Calculated properties

Formula	Case	Method	Remark	Result
clean TiN(100)	reaction [C2H5S]* + Ru(tmm)(CO)3 → [C2H5S]Ru(tmm)(CO)2* + CO (Ru(tmm)(CO)3 = tricarbonyl(trimethylenemethane)ruthenium) at a full inhibitor layer of diethyl disulfide (bound by Et2S2 → 2 C2H5S*; 2.8 per nm²), 10 Pa gas pressure, 1.78 nm² cell	transition-state theory on r2SCAN+rVV10	not checked against measurements; a higher saddle may lie on the way; from a constrained structure, not a true saddle; with estimated vibrations	log10 of the reaction probability per surface collision at 250 °C -26.0
a-HfO<sub>2</sub> slab with 6.7 surface OH per nm²	HfCl4 adsorbed on a full inhibitor layer of pinacolborane (bound by HBpin + H* → BC6H12O2* + H2; 3.3 per nm²), 1.19 nm² surface unit cell	transition-state theory on HSE06-D3(BJ)//r2SCAN+rVV10	not checked against measurements; one patch of a glass that a learned potential made; with estimated vibrations	decadic logarithm of the molecular desorption rate constant in s⁻¹ at 150 °C 11.6; decadic logarithm of the molecular desorption rate constant in s⁻¹ at 250 °C 12.6
clean W(110)	reaction Ta(NMe2)5 → Ta(NMe2)4* + NMe2* (Ta(NMe2)5 = pentakis(dimethylamido)tantalum) at a full inhibitor layer of aniline (bound by aniline → C6H6N* + ½ H2; 2.7 per nm²), less one molecule per cell,, 1.48 nm² surface unit cell	r2SCAN+rVV10	-	reacting Ta–N bond distance at the saddle point 3.08 Å; reacting N–W bond distance at the saddle point 2.25 Å
(101)-oriented α-cristobalite SiO<sub>2</sub> capped with 4.9 NH<sub>2</sub> per nm² of surface	reaction Mo(CO)6 → MoC6O6(NH2)* (in which the surface's Si-N bond parts, with what it took from the surface in brackets), 1.63 nm² surface unit cell	rev-vdW-DF2//r2SCAN+rVV10	r2SCAN+rVV10 missed its lab check on barriers; the slab has a lower form; the surface is metastable, as it has a lower form	barrier height measured from the adsorbed state 1.39 eV; energy of the transition state with respect to the separated reactants 1.01 eV